DFT results

the reactant complex of the gas-phase ligand exchange MoO(CH3)Cl3 + Al(CH3)3 → MoO(CH3)2Cl2 + Al(CH3)2Cl, singlet / ωB97X-D3(BJ) / scissile Mo–Cl bond distance: 2.35 Å / MBO of the Mo–Cl bond that breaks in the reaction: 0.86 / scissile Al–C bond distance: 1.98 Å / MBO of the Al–C bond that breaks in the reaction: 0.99 / d(Mo–C) for the bond formed by the reaction: 3.43 Å / Mayer bond order of the Mo–C bond formed in the reaction: 0.06